Computed values

With r2SCAN+rVV10, we obtain for a C atom (in C12H33HfN4; bonded to 3 H and N; C-N 1.47 Å) of reacted Hf(NEtMe)4 (turned into C12H33HfN4 (with H from the slab, on Hf and O)) on hydroxylated monoclinic HfO2(-111), with 2.3 terminal OH, 2.3 bridging OH and 2.3 H2O per nm² (coverage 0.76 per nm²) (remark: other products may be lower) a C-H bond length (min) of 1.09 Å, a length of the longest carbon–hydrogen bond of 1.10 Å and a height z (z = 0 at the top heavy atom of the adsorbate-free surface) of 1.9 Å.
Calculations on a C atom (bonded to 3 H and N; one of 10 alike) of intact adsorbed Ta(NMe2)5 on bare GaAs (110) substrate (coverage 0.74 per nm²) with r2SCAN+rVV10 yield a C-H bond length (min) of 1.09 Å, a length of the longest carbon–hydrogen bond of 1.10 Å, a bonded C–N distance of 1.46 Å and a height z (z = 0 at the top heavy atom of the adsorbate-free surface) of 3.3 Å.
Calculations on a C atom (bonded to 3 H and C) of intact adsorbed acetic acid on AlN(0001), with three F for every four top Al atoms (coverage 1.00 per nm²) with r2SCAN+rVV10 (remark: the slab has an unscreened polarization field; a bond of the surface opens) yield a C-H bond length (min) of 1.09 Å, a length of the longest carbon–hydrogen bond of 1.10 Å, a C-C bond distance of 1.47 Å and a height z (z = 0 at the top heavy atom of the adsorbate-free surface) of 2.0 Å.
With r2SCAN+rVV10, we obtain for a C atom (bonded to 3 H and N; one of 2 alike) of intact adsorbed SiMe3(NMe2) on bare Pd(111) slab (coverage 0.95 per nm²) a C-H bond length (min) of 1.09 Å, a length of the longest carbon–hydrogen bond of 1.10 Å, a bonded C–N distance of 1.48 Å and a height z (z = 0 at the top heavy atom of the adsorbate-free surface) of 2.8 Å.
With r2SCAN+rVV10, we obtain for a C atom (in C2H6N; bonded to 3 H and N; one of 2 alike) of the adsorbed product of the step ZrCp(NMe2)3 → Zr(C5H5)(NMe2)2* + NMe2* on pristine wurtzite ZnO(10-10) (coverage 0.75 per nm²) (remark: the product may have lower forms) a C-H bond length (min) of 1.09 Å, a length of the longest carbon–hydrogen bond of 1.10 Å, a bonded C–N distance of 1.46 Å and a height z (z = 0 at the top heavy atom of the adsorbate-free surface) of 2.4 Å.
Calculations on a C atom (in C5H7O2; bonded to 3 H and C; one of 2 alike) of the adsorbed product of the step Cu(acac)2 → Cu(acac)* + acac* on bare Ir(111) slab (coverage 0.98 per nm²) with r2SCAN+rVV10 (remark: the product may have lower forms) yield a C-H bond length (min) of 1.09 Å, a length of the longest carbon–hydrogen bond of 1.10 Å, a C-C bond distance of 1.50 Å and a height z (z = 0 at the top heavy atom of the adsorbate-free surface) of 3.3 Å.
With r2SCAN+rVV10, we obtain for a C atom (in C2H6Ga; bonded to 3 H and Ga; one of 2 alike) of the adsorbed product of the step N-H* + GaMe3 → N-GaMe2* + CH4 on TiN(111) with a complete NH monolayer at the would-be N positions (coverage 1.08 per nm²) (remark: an idealized termination; the product may have lower forms) a C-H bond length (min) of 1.09 Å, a length of the longest carbon–hydrogen bond of 1.10 Å, a bonded C–Ga distance of 2.00 Å and a height z (z = 0 at the top heavy atom of the adsorbate-free surface) of 2.8 Å.
Calculations on a C atom (in C6H18N3Ti; bonded to 3 H and N; one of 6 alike) of the adsorbed product of the step Ti(NMe2)4 → Ti(NMe2)3* + NMe2* on bare Cu(100) (coverage 0.99 per nm²) with r2SCAN+rVV10 (remark: the product may have lower forms) yield a C-H bond length (min) of 1.09 Å, a length of the longest carbon–hydrogen bond of 1.10 Å, a bonded C–N distance of 1.45 Å and a height z (z = 0 at the top heavy atom of the adsorbate-free surface) of 4.5 Å.
With r2SCAN+rVV10, we obtain for a C atom (bonded to 3 H and N; one of 8 alike) of intact adsorbed Zr(NMe2)4 on bare W(110) slab (coverage 0.88 per nm²) (remark: at best metastable, as a reacted form is lower) a C-H bond length (min) of 1.09 Å, a length of the longest carbon–hydrogen bond of 1.11 Å, a bonded C–N distance of 1.47 Å and a height z (z = 0 at the top heavy atom of the adsorbate-free surface) of 2.9 Å.
Calculations on a C atom (bonded to 3 H and N; C-N 1.45 Å) of intact adsorbed Ti(NMe2)4 on clean m-ZrO₂(-111) (coverage 0.75 per nm²) with r2SCAN+rVV10 yield a C-H bond length (min) of 1.09 Å, a length of the longest carbon–hydrogen bond of 1.11 Å and a height z (z = 0 at the top heavy atom of the adsorbate-free surface) of 1.2 Å.
With r2SCAN+rVV10, we obtain for a C atom (in C6H18N3Ti; bonded to 3 H and N; C-N 1.44 Å; one of 5 alike) of the adsorbed product of the step Ti(NMe2)4 → Ti(NMe2)3* + NMe2* on bare Si(100) in the p(2×2) buckled-dimer reconstruction (coverage 0.85 per nm²) (remark: the product may have lower forms) a C-H bond length (min) of 1.09 Å, a length of the longest carbon–hydrogen bond of 1.10 Å and a height z (z = 0 at the top heavy atom of the adsorbate-free surface) of 2.2 Å.